{"formula": "ordered ZnSn0.5Si0.5P2", "sg": "I-4, No. 82", "xc": "r2SCAN+rVV10", "density [g/cc]": 4.07, "energy relative to competing phases [meV atom⁻¹]": 8, "E_coh [eV atom⁻¹]": 3.55}
{"formula": "CoCd2TeO6", "sg": "P2_1/c, No. 14", "xc": "r2SCAN+U", "density [g/cc]": 7.27, "energy relative to competing phases [meV atom⁻¹]": 6}
{"formula": "InAgGeS4", "sg": "Pnma, No. 62", "xc": "DFT-r2SCAN", "density [g/cc]": 4.53, "energy relative to competing phases [meV atom⁻¹]": 62, "E_coh [eV atom⁻¹]": 3.44}
{"formula": "ZnPtHfMg", "sg": "F-43m, No. 216", "xc": "DFT-r2SCAN", "density [g/cc]": 11.71, "energy relative to competing phases [meV atom⁻¹]": 130, "E_coh [eV atom⁻¹]": 4.39}
{"formula": "SnAl23B8N32", "sg": "P1, No. 1", "xc": "DFT-r2SCAN", "density [g/cc]": 3.38, "energy relative to competing phases [meV atom⁻¹]": 258, "E_coh [eV atom⁻¹]": 5.77}
{"formula": "strontium uranate (SrUO4)", "sg": "Cmmm, No. 65", "xc": "DFT-r2SCAN", "density [g/cc]": 6.59, "energy relative to competing phases [meV atom⁻¹]": 92, "E_coh [eV atom⁻¹]": 6.46}
{"formula": "NaCs3Se", "sg": "Pm-3m, No. 221", "xc": "r2SCAN+rVV10", "density [g/cc]": 2.41, "energy relative to competing phases [meV atom⁻¹]": 117, "E_coh [eV atom⁻¹]": 1.92}
{"formula": "Be31CrC16", "sg": "I-43m, No. 217", "xc": "DFT-r2SCAN", "density [g/cc]": 2.61, "energy relative to competing phases [meV atom⁻¹]": 76, "E_coh [eV atom⁻¹]": 5.27, "total DOS at the Fermi energy [per eV per atom]": 0.14}
{"formula": "Ga2RhNi", "sg": "Fm-3m, No. 225", "xc": "DFT-r2SCAN", "density [g/cc]": 9.70, "energy relative to competing phases [meV atom⁻¹]": 85, "E_coh [eV atom⁻¹]": 4.41, "total DOS at the Fermi energy [per eV per atom]": 0.62}
{"formula": "ordered Ba2Zr0.75Ti0.25Se0.5S3.5", "sg": "Cmmm, No. 65", "case": "no spin", "xc": "vdW-DF3-opt2", "density [g/cc]": 4.44}
{"formula": "YKCs2H6", "sg": "P4/mmm, No. 123", "xc": "DFT-r2SCAN", "density [g/cc]": 3.29, "energy relative to competing phases [meV atom⁻¹]": 114, "E_coh [eV atom⁻¹]": 2.37}
{"formula": "Ru8Ag8O27", "sg": "R3m, No. 160", "xc": "DFT-r2SCAN", "density [g/cc]": 6.77, "energy relative to competing phases [meV atom⁻¹]": 28, "E_coh [eV atom⁻¹]": 4.21, "total DOS at the Fermi energy [per eV per atom]": 0.19}
{"formula": "chromium ferrite (Fe2CrO4)", "sg": "P4_122, No. 91", "xc": "r2SCAN+U", "density [g/cc]": 5.02}
{"formula": "Ti2VO5", "sg": "C2/c", "xc": "r2SCAN+U", "density [g/cc]": 4.40, "energy relative to competing phases [meV atom⁻¹]": 11}
{"formula": "PtTe", "sg": "P-3m1", "xc": "r2SCAN+D4", "density [g/cc]": 10.62, "energy relative to competing phases [meV atom⁻¹]": 185, "total DOS at the Fermi energy [per eV per atom]": 0.45}
{"formula": "MgGa2Se4", "sg": "I-4", "xc": "DFT-r2SCAN", "density [g/cc]": 4.45, "energy relative to competing phases [meV atom⁻¹]": -15, "E_coh [eV atom⁻¹]": 3.44}